Computed values

SnRh4Y2Mg2Si3 (space group Cm); r2SCAN; volume per atom 17.6 Å³ per atom
AgSeO3, sheet; r2SCAN; DOS near E_F (about ±0.4 eV) 0.441 states/eV per atom
Ga2ZnPd2Y (space group P-3m1); PET-OMat-S (machine-learned potential); compression modulus 96 GPa
WAl2O6 (11-20) surface (space group P-31m), t_film = 4.8 Å; HSE06; mean distance to the closest neighbouring atom 1.753 angstrom; geometric slab thickness excluding atomic radii 4.138 angstrom; shortest interatomic distance 1.699 angstrom